First-principles data

- amorphous InGaZnO4 of low density (5.24 g/cm³), metal with a share of the trapped electrons at an O vacancy holding one H (charge -1; with two electrons trapped on metals): HSE06 ΔSCF on r2SCAN geometries (remark: not checked against measurements; a learned potential made the glass; without the cell's charged background, about 0.2 eV higher per unit of positive charge; some sites may ionize in a larger cell; some sites include a lasting rearrangement of the glass; most sites are probably less stable than at charge +1) avg. ΔBE(In 3d) (23 In sites, vs. mean In BE of the defect-free film) -0.49 eV, lowest shift in In 3d core-electron binding energy (ΔCEBE) among 23 indium sites, measured from the indium mean in the defect-free film -1.45 eV, In 3d binding energy minus its mean over In atoms in the defect-free film, highest of 23 sites where the atom in question is In 0.48 eV, mean In 3d core-level binding-energy shift over the 12 sites bonded to 3 O (relative to the In mean in the defect-free film) -0.41 eV, mean In 3d core-level binding-energy shift over the 9 sites bonded to 4 O (relative to the In mean in the defect-free film) -0.69 eV